r2SCAN gives SmIrSi3 [I4mm, no. 107] a resistivity × MFP, worst axis of 20.4 ×10⁻¹⁶ Ω m².
HSE06 gives C10H18N2O8Zn [P21/c, no. 14] a calculated bandgap energy of 4.60 eV.